| formula | symmetry | case | method | remark | result | experimental value |
|---|---|---|---|---|---|---|
| Cu3SbSe4 | I-42m | (001) surface | DFT-r2SCAN | - | molecular H2O adsorption energy (DFT, r2SCAN) -0.40 eV | - |
| orthorhombic AlSr3As3 | Cmce, no. 64 | - | DFT-HSE06 | - | calculated direct gap E_g^dir 1.60 eV | - |
| TlAsO2 | Cc | - | vdW-DF-cx | - | mean atomic volume 18.4 Å^3/atom | - |
| triclinic Ni7CoSi8 | P-1, no. 2 | - | DFT-r2SCAN | - | G-modulus 93 GPa; Young modulus 238 GPa | - |
| rhombohedral ZnSnB2O6 | R-3, no. 148 | (0001) surface | DFT-r2SCAN | - | IP 6.46 eV | - |
| Sr8Cr7O28(SO4) | P1 | - | DFT-r2SCAN | - | mean atomic volume 14.2 Å^3/atom | - |
| cubic ZnSO4 | F-43m, no. 216 | - | DFT-HSE06 | - | calculated direct gap E_g^dir 6.46 eV; crystallographic density D_x 2.26 g/cm³; energy above the lowest-energy combination of other phases 61 meV atom⁻¹ | ZnSO4 (zinkosite, Pnma): density = 3.883 g/cm³ (298 K) |
| monoclinic Mo3GdBaKO12 | C2, no. 5 | - | DFT-r2SCAN | the magnetic order is undecided | net magnetic moment μ 0.00 Bohr magnetons per atom | - |